CuSeO4·5H2O (P-1, no. 2), (01-1) surface, top layer H (out of SeH), then OH (out of O2H), O (out of OH), H, H (out of OH), O (out of O2H), OH, Se (out of SeH) and H by r²SCAN+rVV10 => filled surface-state level above Ev 0.31 eV, energy of the lowest unoccupied surface state below the CBM 0.19 eV, mean of the two principal surface stresses (tension positive) 0.0 N/m
BaCdSbF (P4/nmm, no. 129), (101) surface, top layer Ba, then CdF by r²SCAN+rVV10 => filled surface-state level above Ev 0.14 eV, mean of the two principal surface stresses (tension positive) 0.1 N/m
C9H11Cu2N15 (P-1, no. 2), (011) surface, top layer N (out of HN), then H, H, HN, H (out of HN) and C2H by r²SCAN+rVV10 => filled surface-state level above Ev 0.70 eV, energy of the lowest unoccupied surface state below the CBM 0.25 eV, mean of the two principal surface stresses (tension positive) 0.0 N/m
calcite-type FeBO3 (R-3c), (10-11) surface, ending in half a plane of Fe over O by r²SCAN+U => filled surface-state level above Ev 0.48 eV, mean of the two principal surface stresses (tension positive) -0.4 N/m
Cu2GaCrO4 (P-3m1, no. 164), (10-10) surface, top layer CuO2, then GaCr by r²SCAN+U => filled surface-state level above Ev 0.31 eV, mean of the two principal surface stresses (tension positive) 1.3 N/m
NiInGaF6 (P312), (11-22) surface, ending in F over NiInGaF4 by r²SCAN+U => filled surface-state level above Ev 0.12 eV, energy of the lowest unoccupied surface state below the CBM 0.53 eV, mean of the two principal surface stresses (tension positive) 0.1 N/m
BaCuTeF (P4/nmm, no. 129), (101) surface, top layer Te, then CuF by r²SCAN => filled surface-state level above Ev 0.11 eV, mean of the two principal surface stresses (tension positive) 0.7 N/m
LaF3 (P6_3cm, no. 185), (11-20) surface, top layer half a plane of F, then F by r²SCAN => filled surface-state level above Ev 0.22 eV, energy of the lowest unoccupied surface state below the CBM 0.23 eV, mean of the two principal surface stresses (tension positive) 1.6 N/m
ordered inverse spinel Mg2TiO4, (110) surface, top layer half a plane of Mg, then MgTiO3 by r²SCAN => filled surface-state level above Ev 0.33 eV, mean of the two principal surface stresses (tension positive) 0.7 N/m
Gd3MnAlS7 (P6_3, no. 173), (12-30) surface, top layer 2 S, then S by r²SCAN => filled surface-state level above Ev 0.73 eV, energy of the lowest unoccupied surface state below the CBM 0.16 eV, mean of the two principal surface stresses (tension positive) -0.1 N/m
Sr2BN2F (Pnma, no. 62), (001) surface, top layer Sr, then N by r²SCAN => filled surface-state level above Ev 0.40 eV, energy of the lowest unoccupied surface state below the CBM 0.13 eV, mean of the two principal surface stresses (tension positive) 0.2 N/m
Y2WO6 (P2_12_12_1, no. 19), (010) surface, top layer Y, then O by r²SCAN => filled surface-state level above Ev 0.23 eV, energy of the lowest unoccupied surface state below the CBM 0.10 eV, mean of the two principal surface stresses (tension positive) -2.6 N/m